Computed values

When tetragonal Cd2ZnSe3 (I-4m2) (+2% equibiaxial strain in (001)) is calculated with Stillinger-Weber (force field), the energy relative to the unstrained cell is 6.240 meV/atom and the mean in-plane stress, positive in tension is 1.885 GPa. We ran r2SCAN on trigonal Ti4Al2CN (P-3m1) and found that its density of states within about 0.2 eV of the Fermi level is 0.428 states/eV per atom. We ran PBE0 on tetragonal In2Ga3As5 (I-4m2) and found that its calculated smallest direct gap is 1.428 eV. Measurements on Ga0.6In0.4As (alloy, F-43m) find a band gap of 0.9 eV (polycrystal, direct, n-type, extrapolated to 0 K, optical absorption). When Cu2ZnSnS4 (I-4) (-0.8% biaxial strain in the (001) plane) is calculated with PBEsol, the energy relative to the unstrained cell is 0.766 meV/atom and the mean in-plane stress, positive in tension is -0.699 GPa. When orthorhombic TaVN2 (Amm2) (+0.8% equibiaxial strain in (001)) is calculated with SCAN, the density of states within about 0.2 eV of the Fermi level is 0.080 states/eV per atom. We ran r2SCAN+D3(BJ) on an isolated sheet of GaTe and found that its ionization potential is 5.52 eV. We ran PBE+U on Li2FeMn3O8 (R-3m) and found that its largest spin moment on one atom is 4.320 μB. When HfCl4 (P2/c) (+6.75% shear strain between [010] and [001]) is calculated with PET-MAD-S 1.6+D3(BJ) (machine-learned potential), the energy relative to the unstrained cell is 4.617 meV/atom and the shear stress is 0.819 GPa.